Compound, System, Method, Remark, out-of-plane IR intensity per cell [km/mol]
"SiO2(101) (α-cristobalite, 4.9 single silanols/nm²)", "band of the O-H stretch of hydrogen-bonded OH bonded to Si (mixed with the O-H stretch of hydrogen-bonded OH bonded to Ge; the lower in wavenumber of 2 such; one mode per cell) at the reacting site before the step Ge-O-H* + Hf(NMe2)4 → Ge-O-Hf(NMe2)3* + HNMe2 (earlier: GeCl4 binds at O-H and loses Cl as HCl, then H2O replaces the grafted group's Cl with OH, releasing HCl (three times)), computational cell 1.6 nm² in area", rev-vdW-DF2, not checked against measurements, 93